Computed values

Cu2TiI2Cl3 (Cmcm); r²SCAN+rVV10; magnetic moment 0.00 μB per atom
Ca2N (R-3m, No. 166); rev-vdW-DF2; theoretical band gap 0.00 eV
LiBe2 (Fd-3m); r²SCAN; formation energy per atom 0.12 eV atom⁻¹
Li2Si2O5 (C2/c); r²SCAN; density ρ 2.44 g/cm³; cohesive energy E_c 5.80 eV atom⁻¹; vs observed: Li2Si2O5 (phase not stated): density 2.454 g/cm³
NaLuO2 (R-3m, No. 166); PBEsol, quasi-harmonic to first order; direction-averaged linear CTE at 300 K from PBEsol 15.2 ppm/°C; average Grüneisen parameter at 300 K (PBEsol) 1.48; α_V B_T (300 K, PBEsol) 3.98 MPa/K; PBEsol linear CTE along a at 300 K 10.7 ppm/°C; PBEsol linear thermal expansion coefficient along the b axis at 300 K 10.7 ppm/°C; c-axis coefficient of thermal expansion α_c at 300 K calculated with PBEsol 24.1 ppm/°C
KMgBe3F9 (R3, No. 146); r²SCAN; formation energy per atom -3.51 eV atom⁻¹
LuSc2Pt4In (R3m, No. 160); r²SCAN; formation energy per atom -1.18 eV atom⁻¹
BaYCuS3 (Cmcm, No. 63); HSE06; theoretical direct band gap 2.41 eV; density ρ 4.61 g/cm³; energy relative to the most stable decomposition products -65 meV atom⁻¹
CsAu2Sb (I4_1/amd, No. 141); r²SCAN; V/N 39.1 Å^3/atom
AgCoF6 (P-1, No. 2); r²SCAN+U; magnetic moment 0.00 μB per atom
UB2N4 (C222); r²SCAN; magnetic moment 0.00 μB per atom
Lu2CuPS2 (C2, No. 5); r²SCAN; magnetic moment 0.00 μB per atom